Computed values

Within rev-vdW-DF2//r2SCAN+rVV10, the reaction O-MoCl4* + iPrOH → O-MoCl3(OiPr)* + HCl (co-reactant's ligand exchange; following O-H* + MoCl5 → O-MoCl4* + HCl; the grafted Mo is bonded to one O of the surface) on SiO2(101) surface (α-cristobalite) bearing 4.9 OH/nm² as single silanols (cell cross-section 1.63 nm² parallel to the surface) (remark: r2SCAN+rVV10 missed its lab check on barriers; the path ends above the lowest product, and the step's own rise may be far lower) is found to have an overall barrier (largest rise from any state to a later one, desorption included) of 1.16 eV.
Cleavage through a sheet of Ge on Ru sites in the (0001) plane of Ru (P63/mmc) (3.95 Ge per nm² or 1 per 4 primitive cells of the plane, neutral cell, cut between atomic planes 2.13 Å apart) was studied in PBEsol on rescaled r2SCAN geometries (remark: not checked against measurements; may be of another magnetic state), where its change in the rigid work of separation per Ge atom (from the pure crystal's) equals -1.59 eV, its peak traction (in rigid separation, estimated at r2SCAN's peak opening) equals 36.1 GPa and its relative change in the peak traction (from the pure crystal's, estimated at r2SCAN's peak opening) equals -14.3 %.
The Ga vacancy paired with the F interstitial in gallium mononitride (spin magnetic moments of 0 and 1 μB in charge states -2 and -3, respectively) was studied in HSE06 hybrid DFT (remark: one charge is never the lowest (negative U)), where its transition level above valence band (-2/-3) equals 2.98 eV and its transition level below conduction band (-2/-3) equals 0.23 eV.
the reaction TaBr5* → TaBr4* + Br* on Al-terminated Al3Ta(110) precovered with 7.2 Br per nm² (1.4 nm² cell) was studied in RPBE//rev-vdW-DF2 (remark: the surface itself rearranges; the layer has a lower arrangement that the search missed; the layer rearranges into a higher form than its reference, and a lower one may exist; may include a further rebuilding of the surface; only an estimate, as no saddle converged; the reactant is unbound in this method, so this means little), where its activation barrier from the adsorbed reactant equals 1.36 eV.
monolayer α-In2Se3-type AlInSe3 whose planes run Se, Al, Se, In, Se from the bottom (polar phase with the 4-coordinated metal on the bottom, coherent switching at fixed cell from the state with the 4-fold metal below and 6-fold above, s: path length over all atoms) was studied in r2SCAN+rVV10 (remark: not checked against measurements), where its energy relative to the start at s = 2.45 Å equals 212.5 meV per 5-atom cell, its energy relative to the start at s = 2.84 Å equals 255.7 meV per 5-atom cell, its energy relative to the start at s = 3.25 Å equals 255.9 meV per 5-atom cell, its energy relative to the start at s = 3.64 Å equals 246.1 meV per 5-atom cell, its energy relative to the start at s = 4 Å equals 224.7 meV per 5-atom cell and its energy relative to the start at s = 4.36 Å equals 203.2 meV per 5-atom cell.
Within CCSD(T)//ωB97X-D3(BJ), the exchange reaction SiCl(CH2CH3)(CH3)2(g) + Zn(C2H5)2(g) → SiCl(CH2CH3)2(CH3)(g) + Zn(C2H5)(CH3)(g) (remark: not checked against measurements) is found to have a reaction enthalpy at 298 K of -8.9 kJ/mol.
Within optB86b-vdW on r2SCAN geometries, a Nb-for-Si substitution in rhodium monosilicide (Pnma) (Δμ_i ≤ 0 and vacancy E_f ≥ 0 as the only bounds on the rich limits, no limits from other compounds) (remark: not checked against measurements) is found to have a solution energy (Rh-rich, Nb from bulk Nb) of 0.71 eV and a solution energy (Si-rich, Nb from bulk Nb) of 2.28 eV.
Within PBE0-D3(BJ)//ωB97X-D3(BJ), the gas-phase DEA channel Ru(PF3)5 + e⁻ → Ru(PF3)4⁻ + PF3 (remark: not checked against measurements) is found to have a thermochemical threshold energy at 0 K of -1.00 eV.
An O atom (bonded to 2 In and 2 Ga at 1.88 to 2.29 Å) in a-InGaO (In:Ga = 3:1) (melt-quench model no. 6, without defects) was studied in r2SCAN meta-GGA (remark: such values missed their lab check; a learned potential made the glass; the sign means little, as η is near 1), where its quadrupole coupling C_Q of ¹⁷O equals -2.70 MHz and its field-gradient asymmetry η equals 0.93.
A Hf-for-Sn substitution in tetragonal rutile tin(IV) oxide (neutral charge state) was studied in HSE06 (partly with r2SCAN force constants) + T-matrix (remark: not checked against measurements), where its lowest resonant phonon-scattering frequency (sharp or broad, from the scattering phase shifts) equals 2.7 THz.
Within r2SCAN meta-GGA, Al/Nb-codoped HfO2 in the antipolar Pbca phase, 6.25 cation% Al and 6.25 cation% Nb (epitaxial constraint: polar phase (001), biaxial strain +2%, orientation of lowest energy for this phase, 1 SQS, Hf28Al2Nb2O64) (remark: not checked against measurements) is found to have a shortest edge of the pseudocubic cell of 4.896 Å, a middle edge of the pseudocubic cell of 5.091 Å and a longest edge of the pseudocubic cell of 5.362 Å.
A Pd-for-Li substitution in ferroelectric lithium metaniobate (R3c) was studied in DD-RSH-CAM (remark: this charge state isn't settled), where its distance from the Pd atom to its nearest neighbour, O (charge +5) equals 1.92 Å, its displacement of the Pd atom from the lattice site (charge +5) equals 0.33 Å, its distance from the Pd atom to its nearest neighbour, O (charge +4) equals 1.91 Å, its displacement of the Pd atom from the lattice site (charge +4) equals 0.30 Å, its distance from the Pd atom to its nearest neighbour, O (charge +3) equals 1.94 Å and its displacement of the Pd atom from the lattice site (charge +3) equals 0.28 Å.
The reaction Si-C + H2 → Si-H + H-C of one molecule with one Si-C bond in Si46N32C26H28 model of a-SiCN:H at 21 at% H (on average for 3 bonds taken as representative) was studied in r2SCAN+rVV10 (remark: barely checked against measurements; the glass is a bond-switching model; this glass's gap and easiest reactions may be those of defects; probably about 0.2 eV too low, to judge by coupled cluster on molecules), where its transition-state energy (relative to the free gas and the empty glass) equals 2.71 eV and its activation barrier (from the molecule's lowest state beside the bond) equals 2.65 eV.
Within HSE06 hybrid DFT, a Sr-for-Ce substitution in fluorite ceric oxide is found to have a highest stable charge of 2 e and a lowest stable charge of -2 e.
A Ni-for-Ga substitution in gallium monophosphide (most stable geometry for each charge state) was studied in DD-r2SCAN (remark: the spin is unsure; not checked against measurements), where its isotropic principal value of the elastic dipole (positive if it expands the crystal) (charge 0) equals -3.4 eV.
An O atom (bonded to 3 Ga; 3.33 Å from the defect) at an O vacancy holding one H (charge -1; as H on metal; the missing O was bonded to 3 Ga; nearest metals Ga at 2.0 Å, Ga at 2.0 Å, Ga at 2.6 Å, Ga at 2.7 Å and Ga at 3.0 Å) in amorphous Ga2O3 was studied in r2SCAN meta-GGA (remark: such values missed their lab check; a learned potential made the glass; metals trap two of the electrons), where its quadrupole coupling C_Q of ¹⁷O equals 4.91 MHz and its field-gradient asymmetry η equals 0.65.
the reaction C2H4* → 2 CH2* on Al/Cu-terminated η2-CuAl(001) (axes b < c < a) was studied in harmonic transition-state theory on rev-vdW-DF2 (remark: this method missed its lab check on barriers; a much lower path may exist), where its log10 of the forward rate constant in s⁻¹ (200 °C) equals -10.9, its log10 of the forward rate constant in s⁻¹ (300 °C) equals -6.7, its log10 of the forward rate constant in s⁻¹ (400 °C) equals -3.7, its log10 of the backward rate constant in s⁻¹ (300 °C, per site at unit coverages) equals -4.2 and its log10 of the reaction probability per collision from the gas (300 °C) equals -11.7.
Within r2SCAN-D4/SMD//B3LYP-D4 with no outer waters and a literature proton hydration energy, the aqueous half-reaction [Cu(C6H15NO3)(H2O)]²⁺ + e⁻ ⇌ [Cu(C6H15NO3)(H2O)]⁺ (ligand, in any protonation state: triethanolamine) (remark: the same calculation in ωB97M-V/SMD missed its lab check; the method's mean absolute error on like measurements is 0.26 V; a structure keeps a stray imaginary mode) is found to have a standard reduction potential vs SHE of -0.07 V.
Ge-Si bond breaking by acid hydrolysis (H3O⁺, aqueous) in the GeH(OH)2-SiH3 cluster model of SiGe (with 3 extra water molecules treated explicitly, 1 mol L⁻¹ etchant, via a dissociative pathway) was studied in B3LYP-D4/C-PCM (remark: this method missed its lab check; probably too high, as the hydronium must stay beside the bond; ωB97M-V's barriers for Ge and SiGe are far above those from measured etch rates), where its Gibbs energy rise at 25 °C (between the two points that set ωB97M-V's barrier) equals 203.3 kJ/mol.
Within DFT (PBEsol), the band of the O-H stretch of OH bonded to Ge (one mode per cell) at the reacting site after the step H2O(g) → OH* + H* (at neighbouring atoms of two dimers in one row (bare Ge and bare Ge)) on clean Si(001)-2×1 (2.4 nm² cell) (remark: the product may have lower forms) is found to have a harmonic wavenumber of 3674 cm-1.
Vanadium (V, which isn't a vacancy) on Ti's site in anatase TiO2 (I41/amd) (charge +2, spin 1/2, about C1 symmetry, nucleus: V with 6 O at 1.69 to 2.09 Å, part of the defect, 2.09 Å from the atom with the most spin) was studied in r2SCAN on HSE06 geometries (remark: a lower, rearranged state exists), where its net spin on the atom (in its Voronoi cell) equals -0.028 electrons.
The recoil ejection of C from the surface of fully H-passivated, Si-terminated 4H-SiC(0001), one H per top Si (single trajectory, 19.69 eV given to the C 2.10 Å lower than the top atom of the slab (4 C-Si bonds to the surface), directed 25° off the outward normal along a random unobstructed azimuth, 0.98 nm² lateral cell, 0 K) was studied in r2SCAN molecular dynamics, where its kinetic energy of the C along the normal (at 35.49 fs) equals 1.53 eV, its kinetic energy of the C along the normal (at 47.46 fs) equals 0.93 eV, its kinetic energy of the C along the normal (at 60.97 fs) equals 0.64 eV and its kinetic energy of the C along the normal (at 77.66 fs) equals 0.49 eV.
Within ωB97M-V without VV10//ωB97X-D3(BJ), gaseous YCl2(OtBu) (name: (tert-butoxo)dichloroyttrium) (remark: not checked against measurements) is found to have a mean static electronic polarizability of 17.9 Å³.
Within transition-state theory with Eckart tunneling on ωB97M-V//ωB97X-D3(BJ), the gas-phase oxidative addition Ru(CH3)Cp(CO) + CH3CH2I → Ru(C2H5)(CH3)CpI(CO) (remark: this method missed its lab check on rates; may be far slower at low pressure; backside and radical paths weren't searched) is found to have a log10 of the rate constant in cm³ molecule⁻¹ s⁻¹ (100 °C, high-pressure limit) of -23.0, a log10 of the rate constant in cm³ molecule⁻¹ s⁻¹ (200 °C, high-pressure limit) of -21.6, a log10 of the rate constant in cm³ molecule⁻¹ s⁻¹ (300 °C, high-pressure limit) of -20.6 and a log10 of the rate constant in cm³ molecule⁻¹ s⁻¹ (400 °C, high-pressure limit) of -19.8.